First-principles data

formula & symmetry & case & functional & remark & result \\
\hline
CNH adsorbed on Co/Si-terminated CoSi(100) & - & - & rev-vdW-DF2 & - & shortest bond from adsorbate C to surface Co 1.76 Å; C-N bond length within the adsorbate 1.19 Å; N-H bond length within the adsorbate 1.01 Å \\
gas-phase dissociative ionization e⁻ + HfCpBr → HfBr⁺ + Cp + 2 e⁻ & - & - & PBE0-D3(BJ)//ωB97X-D3(BJ) & not checked against measurements; a ground state's spin is unsure & thermochemical threshold energy at 0 K 11.59 eV \\
Co_3 supported on the 0.25 ML (2×2) phase of hcp-bound O on Ru(0001) & - & before reaction with the surface & RPBE & the same calculation in r2SCAN+rVV10 missed its lab check & energy of the heaped or upright form less the flat-lying form 1.47 eV \\
hydroxylated α-cristobalite SiO$_{2}$(101) (single silanols, 4.9 OH/nm²) & - & C atom (in C9H16HfN2; bonded to H, 2 C and Hf; one of 5 alike) of the adsorbed product of the step O-Hf(C5H5)(NMe2)2* + H → O-Hf(C5H5)(NMe2)(NMeCH2)* + H2 (earlier: HfCp(NMe2)3 binds at O-H and loses NMe2 as HNMe2), adsorption density 0.61 nm⁻² & r2SCAN ΔSCF on r2SCAN+rVV10 geometries & its lab check passed, but had no case like this; the product may have lower forms & core-level C 1s binding energy (from the vacuum level of the adsorbate-free surface, calibrated to one measured line) 290.15 eV \\
the reaction IrCp(CO)2* → Ir(CO)2* + (Cp)* on Ir(211) & - & - & optB88-vdW//rev-vdW-DF2 & the same calculation in rev-vdW-DF2 missed its lab check; the barrier may be too low, as DFT didn't follow the whole path; it probably has a faster way to split; an earlier saddle may be higher; the top lies below the separated reactants or products & energy of the transition state relative to the gas-phase reactant -4.76 eV \\
the gas-phase dissociation PH2⁻ → PH⁻ + H & - & - & ωB97M-V//ωB97X-D3(BJ) & not checked against measurements & dissociation energy at 0 K 3.51 eV \\
gaseous GeH3(NEtMe) & - & name: (ethylmethylamino)germane & ωB97M-V//ωB97X-D3(BJ) & not checked against measurements & vertical ionization energy 8.25 eV; adiabatic ionization energy 7.61 eV \\
dissociation of CHFClI into CFClI and H in the gas phase & - & - & B2GP-PLYP-D3(BJ)//ωB97X-D3(BJ) & not checked against measurements & bond dissociation energy at 0 K 3.96 eV \\
freestanding nanosheet of polar Pmn2_1-phase HfO$_{2}$ with (110) faces and 5 cation layers & - & Miller indices referred to a 3.4 × 5.1 × 3.8 Å cell, under +1.5% biaxial strain, clean surfaces & r2SCAN+rVV10 & not checked against measurements & surface energy (mean of both faces, relative to the equally strained crystal) 1.74 J/m²; energy relative to the bulk monoclinic (P21/c) phase without strain 649.9 meV per cation; energy of the equally strained crystal that it was cut from relative to the bulk monoclinic (P21/c) phase without strain 127.0 meV per cation; magnitude of the difference between its faces' vacuum levels 0.01 eV \\
[Si(C$_{4}$H$_{3}$O$_{5}$)(OH)$_{3}$]2- (solvent: water) & - & tetrahedral, singlet, ligand bound by 1 alcohol O; ligand, in any protonation state: L-malate & B3LYP-D4/C-PCM with no outer waters & - & O-H bond length of the most positive H 0.968 Å; zero-point energy 312.9 kJ/mol; coordination number of Si 4 \\
COOH_ads → CO$_{2}$_ads + H_ads on silicon-terminated TiSi$_{2}$(111) with the C54 structure & - & - & harmonic transition-state theory on r2SCAN+rVV10//rev-vdW-DF2 & the same calculation in rev-vdW-DF2 missed its lab check on barriers & log10 of the forward rate constant in s⁻¹ (200 °C) 5.4; log10 of the forward rate constant in s⁻¹ (300 °C) 6.8; log10 of the forward rate constant in s⁻¹ (400 °C) 7.8; log10 of the backward rate constant in s⁻¹ (300 °C, per site at unit coverages) 1.7 \\
an isolated pair of neutral Se and Y atoms & - & lowest electronic state found, relative to the separate atoms & scalar-relativistic r2SCAN & not checked against measurements & interaction energy (0.7 Å apart) 645.8 eV; interaction energy (0.8 Å apart) 396.2 eV; interaction energy (0.9 Å apart) 255.7 eV; interaction energy (1 Å apart) 168.9 eV; interaction energy (1.1 Å apart) 111.9 eV; interaction energy (1.2 Å apart) 74.33 eV \\
extra cadmium atom in CH$_{2}$-bridged organosilicate glass (SiCOH) with a CH$_{2}$ bridge fraction of 0.25 & - & charge state +1, E$_{F}$ at midgap, averaged over the lowest-energy site of each cell & r2SCAN meta-GGA & not checked against measurements; the glass is a bond-switching model & solution energy (against bulk Cd) 2.35 eV; solution energy (against a free Cd atom) 1.28 eV \\
substrate-free Hf$_{0.5}$Zr$_{0.5}$O$_{2}$ film with a thickness of 7 cation layers, cut parallel to the (101) plane of the polar Pca21 crystal & - & c-axis polarization, alternating hafnium and zirconium planes, uncovered surfaces & r2SCAN+rVV10 & this method missed its lab check & change from the bulk in the spacing between cation layers 1 and 2 (counted from the polarization's positive face) -25.2 %; change from the bulk in the spacing between cation layers 2 and 3 (counted from the polarization's positive face) 12.4 %; change from the bulk in the spacing between cation layers 3 and 4 (counted from the polarization's positive face) -4.7 %; change from the bulk in the spacing between cation layers 4 and 5 (counted from the polarization's positive face) 3.2 %; change from the bulk in the spacing between cation layers 5 and 6 (counted from the polarization's positive face) 6.0 %; change from the bulk in the spacing between cation layers 6 and 7 (counted from the polarization's positive face) -11.8 % \\
amorphous ternary oxide containing indium and gallium in a mole ratio of 1 to 5 & - & O atom (bonded to 3 Ga; 2.56 Å from the defect) at an O vacancy holding one H (charge -1; as H on metal; the missing O was bonded to 3 Ga; nearest metals Ga at 1.9 Å, Ga at 2.0 Å, Ga at 2.6 Å, Ga at 3.2 Å and Ga at 3.4 Å) & HSE06 on r2SCAN geometries & such values missed their lab check; a learned potential made the glass; metals trap two of the electrons, and in HSE06 such forms are almost never as stable as charge +1 & quadrupole coupling C_Q of ¹⁷O 5.06 MHz \\
ligand-exchange intermediate for RhCl(CO)$_{2}$(g) + AlH(CH$_{3}$)$_{2}$(g) → RhH(CO)$_{2}$(g) + Al(CH$_{3}$)$_{2}$Cl(g) & - & S = 0, new bonds formed and old bonds not yet broken & ωB97X-D3(BJ) & - & entropy at 298 K and 1 bar relative to the separated reactants -181.7 J/(mol K); Rh-Al distance (additional bond between the two reactants) 2.75 Å; Rh-Al Mayer bond order (additional bond between the two reactants) 0.21; total Hirshfeld charge on the first reactant's atoms 0.05 e \\
gas-phase reaction SiH3(iBu) → SiH4 + Me2C=CH2 & - & - & ωB97M-V//PBE0-D3(BJ) & not checked against measurements & reaction enthalpy at 298 K 102.6 kJ/mol; Gibbs energy of reaction at 298 K and 1 bar 62 kJ/mol; Gibbs energy of reaction at 500 K and 1 bar 34 kJ/mol; Gibbs energy of reaction at 700 K and 1 bar 6 kJ/mol \\
tetragonal perovskite BTO & - & Mo$_{\mathrm{Ti}}$ defect & HSE06 hybrid DFT & the perfect host is probably unstable at 0 K & distance from the Mo atom to its nearest neighbour, O (charge +2) 1.80 Å; displacement of the Mo atom from the lattice site (charge +2) 0.05 Å; distance from the Mo atom to its nearest neighbour, O (charge +1) 1.86 Å; displacement of the Mo atom from the lattice site (charge +1) 0.08 Å; distance from the Mo atom to its nearest neighbour, O (charge -1) 2.08 Å; displacement of the Mo atom from the lattice site (charge -1) 0.12 Å \\
gas-phase reaction Hf(CH3O)3Cp + Si(NH2)4 → Hf(CH3O)2(NH2)Cp + Si(NH2)3(OCH3) & - & second reactant: a molecular model of an amino group; surface modeled: silicon nitride & ωB97X-D3(BJ) & another of the model's groups binds in the highest saddle, which may lie too low & transition-state entropy at 298 K and 1 bar (relative to the separated reactants, singlet path, step 1 of 2) -243.6 J/(mol K); zero-point contribution to the transition-state enthalpy (relative to the separated reactants, singlet path, step 1 of 2) 15.5 kJ/mol \\
amorphous ternary oxide containing indium and gallium in a mole ratio of 1 to 1 & - & O atom (bonded to 3 In; 3.35 Å from the defect) at interstitial H (charge +1; as a hydroxyl; nearest metals In at 2.7 Å, In at 2.7 Å, In at 2.9 Å, Ga at 2.9 Å and In at 3.0 Å) & LAK on r2SCAN geometries & such values missed their lab check; a learned potential made the glass & quadrupole coupling C_Q of ¹⁷O 4.29 MHz \\
clean Mo(110) surface & - & bis(tert-butylimido)bis(dimethylamido)molybdenum adsorbed on a full inhibitor layer of (dimethylamino)trimethylsilane (bound by SiMe3(NMe2) → SiC5H14N* + ½ H2; 2.0 per nm²), less one molecule per cell,, lateral cell area: 1.54 nm² & optB88-vdW//r2SCAN+rVV10 & not checked against measurements & molecular adsorption energy (negative if bound) -3.02 eV \\
H-terminated Si(100)-(2×1), one H per surface dimer atom & - & butanal adsorbed, lateral cell area: 1.18 nm² & r2SCAN+rVV10 & - & shortest distance from the molecule's H to the surface's H 2.17 Å \\
vanadium disilicide (VSi$_{2}$) & P6$_{2}$22 & (10$\bar{1}$3) surface, outer planes as cut: V2/Si/Si2/V at depths of 0.0/0.3/0.6/0.9 Å & rev-vdW-DF2 & not checked against measurements & surface energy (at mid-range chemical potentials) 2.91 J/m²; surface energy (Si-poor limit) 2.83 J/m²; surface energy (Si-rich limit) 2.99 J/m² \\
α-aluminum oxide & R$\bar{3}$c & C$_{\mathrm{O}}$-N$_{\mathrm{O}}$ pair, charge +1, spin 1, about C1 symmetry, nucleus: Al with 5 O at 1.86 to 1.99 Å and 1 C at 2.02 Å, 2.02 Å from the atom with the most spin & HSE06 hybrid DFT & the ground state is unsure; the isotropic part lacks core polarization & principal ²⁷Al hyperfine value (smallest in size) 56.3 MHz; principal ²⁷Al hyperfine value (middle in size) 56.6 MHz; principal ²⁷Al hyperfine value (largest in size) 78.2 MHz \\